Computed values

- hexagonal Au5Mn [P-62m, hexagonal]: DFT (r2SCAN) 3d-projected local density of states at the Fermi level per eV per manganese atom 0.28, 5d-projected local density of states at the Fermi level per eV per gold atom 0.072